Simulation summary

According to r2SCAN+rVV10, NiC2N2SeS in Cm (remark: without LO-TO splitting) has a highest zone-center phonon of 2195 cm⁻¹.